Simulation summary

We ran DFT (PBEsol) on monoclinic Ca2 O6 Pb1 Zr1 in #14 (same cell size and shape as Sr2ZrPbO6) and found that its median photon energy hν for optical transitions is 6.377 eV.